| compound | space group | case | theory | remark | result |
|---|---|---|---|---|---|
| Ta4W | R-3m | -4.5% uniaxial strain along [11-20] | PBEsol | - | electronic density of states near the Fermi level (within about 0.2 eV) 1.021 states/eV per atom; strain-induced change in total energy 21.21 meV per atom; uniaxial normal stress (compression negative) -8.421 GPa |
| Ge2In2S5 | P-3m1 | - | LDA | - | electronic density of states near the Fermi level (within about 0.2 eV) 0.213 states/eV per atom |
| TiCoSi | P-62m | +1.2% uniaxial strain along [11-20] | OFR2 | - | electronic density of states near the Fermi level (within about 0.2 eV) 0.712 states/eV per atom; strain-induced change in total energy 1.388 meV per atom; uniaxial normal stress (compression negative) 3.048 GPa |
| PtCuGa2 | I-4m2 | - | r2SCAN | - | electronic density of states near the Fermi level (within about 0.2 eV) 0.225 states/eV per atom; mean magnitude of the group velocity on the Fermi surface 8.462 10⁵ m/s |
| alpha-titanium | P6_3/mmc | +1.2% biaxial strain in the (10-10) plane | vdW-DF | - | electronic density of states near the Fermi level (within about 0.2 eV) 1.218 states/eV per atom; mean magnitude of the group velocity on the Fermi surface 2.572 10⁵ m/s; strain-induced change in total energy 2.899 meV per atom; average of the two in-plane principal stresses (tension taken as positive) 2.017 GPa |
| hcp ruthenium metal | - | +2% uniaxial strain along [1-100], other dimensions held | r2SCAN | - | electronic density of states near the Fermi level (within about 0.2 eV) 0.795 states/eV per atom; mean magnitude of the group velocity on the Fermi surface 6.597 10⁵ m/s; strain-induced change in total energy 9.756 meV per atom; uniaxial normal stress (compression negative) 11.28 GPa |
| YPt3P | P4mm | -1% biaxial strain in the (001) plane | LDA (VWN) | - | electronic density of states near the Fermi level (within about 0.2 eV) 0.420 states/eV per atom |
| Ti2CoAl3 | R-3m | on the lattice of Ti2AgAl3 | PBEsol | - | electronic density of states near the Fermi level (within about 0.2 eV) 1.116 states/eV per atom |
| Ti3TaIn2 | P4/mmm | at 10 GPa | r2SCAN | - | electronic density of states near the Fermi level (within about 0.2 eV) 0.587 states/eV per atom |
| C2Si3 | Cm | - | HSE12s | doubtful | electronic density of states near the Fermi level (within about 0.2 eV) 0.151 states/eV per atom |
| Sn3Si6C | Imm2 | - | rSCAN | - | electronic density of states near the Fermi level (within about 0.2 eV) 0.120 states/eV per atom |
| Cr3MnSn2 | P4mm | - | r²SCAN+SOC | - | electronic density of states near the Fermi level (within about 0.2 eV) 0.952 states/eV per atom |
| Nb4CSb2P | P-3m1 | - | HSE06 | - | electronic density of states near the Fermi level (within about 0.2 eV) 0.400 states/eV per atom |
| Cu2GaAl3 | P-4m2 | - | WC | - | electronic density of states near the Fermi level (within about 0.2 eV) 0.290 states/eV per atom |
| TaGa | Cmmm | - | LDA | doubtful | electronic density of states near the Fermi level (within about 0.2 eV) 0.358 states/eV per atom |
| hafnium disilicide | P6_422 | on the lattice of TaSi2 | HSE06 | - | electronic density of states near the Fermi level (within about 0.2 eV) 0.272 states/eV per atom |